We ran Boltzmann equation in PET-MAD, on a structure that the potential relaxed and DFT didn't on Li2BePCl (P4/nmm) (temperature: 300) and found that its share of the lattice thermal conductivity that is tunnelling between modes at 300 K by the Boltzmann equation in a learned potential is 15 %, its share of the heat-carrying phonons' scattering that is by four-phonon collisions at 300 K by the Boltzmann equation in a learned potential is 19 % and its free path beyond which half of the heat is carried at 300 K by the Boltzmann equation in a learned potential is 6.3 nm. We ran r²SCAN on rhombohedral ThGeWO7 (R3m, #160) and found that its formation energy is -2.6 eV per atom. We ran r2SCAN+rVV10 on trigonal CsAu3Te2 (P-3m1, #164) and found that its formation energy is -0.4 eV per atom. We ran r²SCAN on rhombohedral ScTaC2 (R-3m, #166) and found that its density is 8.87 g/cm³, its energy above competing phases is -38 meV/atom, its cohesive energy is 7.63 eV/atom and its states at Fermi level is 0.12 per eV per atom. We ran r²SCAN on Pd5InSb (P4/mmm) and found that its density is 10.55 g/cm³, its energy above competing phases is -19 meV/atom, its cohesive energy is 4.15 eV/atom and its states at Fermi level is 0.17 per eV per atom. When tetragonal Pd5AgP (P4/mmm, #123) is calculated with r²SCAN, the formation energy is -0.3 eV per atom. When hexagonal LaSBr (P-62m, #189) is calculated with r2SCAN, of the electrons alone, at long wavelengths, the refractive index is 2.444 and the birefringence is 0.143. We ran HSE on iridarsenite (IrAs2) (P21/c) and found that its theoretical band gap is 1.3 eV. Measurements on it find an optical gap of 1.0 eV (300 K, direct, approximate). We ran GGA-PBEsol on monoclinic Sr2Mg2Rh (P21/m, #11) and found that its volume is 30 Å³ per atom. We ran GGA-PBEsol on orthorhombic Cu2BeF6 (Pnma, #62) and found that its magnetic moment is 0.0 μB per atom. When Hg3I (Fdd2) is calculated with r2SCAN+rVV10, the density is 9.69 g/cm³, the cohesive energy is 1.01 eV/atom and the states at Fermi level is 0.17 per eV per atom. When KSn2I4Br (I4/mcm) is calculated with r2SCAN+rVV10, averaged at 300 K, the mean hole mass is 1.53 mₑ.